{"formula": "the reaction RhCl(PF3)2* + Si* → Rh(PF3)2* + SiCl* on Rh(211)", "xc": "harmonic transition-state theory on r2SCAN+rVV10//rev-vdW-DF2", "remark": "the same calculation in rev-vdW-DF2 missed its lab check on barriers; a lower path, on which other bonds change too, may exist; the barrier may be far too high, as the path may not begin at the reactant's lowest pose; the slab's lower magnetic state isn't used", "log10 of the site-normalized backward rate constant in s⁻¹ at unit coverages, 300 °C": -4.0}
{"formula": "reaction Ir(C2H4)2(Cp)* + H* → Ir(C2H4)2* + CpH* on Ir(211)", "xc": "harmonic transition-state theory on RPBE//rev-vdW-DF2", "remark": "a lower path, on which other bonds change too, may exist; the path's real top is probably higher; only an estimate, as no saddle converged", "log10 of the site-normalized backward rate constant in s⁻¹ at unit coverages, 300 °C": -7.6}
{"formula": "formation of Mo(CO)₄* and CO* from Mo(CO)₅* on the Mo/N-terminated (001) facet of β-phase Mo₂N", "xc": "harmonic transition-state theory on RPBE//rev-vdW-DF2", "remark": "a bond is so stretched that an adsorbate may be little more than its pieces; a ligand is bound by another atom than usual; only an estimate, as no saddle converged", "log10 of the site-normalized backward rate constant in s⁻¹ at unit coverages, 300 °C": 13.1}
{"formula": "reaction Ru(C2H5)Cp(CO)2* → Ru(C2H4)Cp(CO)2* + H* on Ru(10-15)", "xc": "harmonic transition-state theory on RPBE//rev-vdW-DF2", "remark": "an adsorbate's ring lies on the surface, and has nearly left its metal", "log10 of the site-normalized backward rate constant in s⁻¹ at unit coverages, 300 °C": -8.4}